Calculated properties

clean tantalum (110) surface, ordered monolayer of the thiol C6H5F9S (R-SH → RS* + ½ H2, R = 1H,1H,2H,2H-perfluorohexyl), grafting density 2.61 molecules/nm², 1 per simulation cell
functional: BEEF-vdW on rev-vdW-DF2 geometries
remark: this kind of calculation missed its lab check; such changes were mostly too negative
change in work function after coating (Δφ): -0.88 eV

clean rhodium (111) surface, ordered monolayer of the sulfonic acid C18H38O3S (R-SO3H → RSO3* + ½ H2, R = octadecyl), grafting density 4.6 molecules/nm², 2 per simulation cell
functional: BEEF-vdW on rev-vdW-DF2 geometries
remark: this kind of calculation missed its lab check; such changes were mostly too negative
change in work function after coating (Δφ): -1.15 eV